DFT results

We ran r²SCAN+D3(BJ) on Al6Te5Se3 (Pm) (remark: doubtful: it includes the strain energy of another functional's geometry) and found that its Al3Se4–Al3Te4 mixing energy (R-3m endmembers as reference) is 26.94 meV/atom.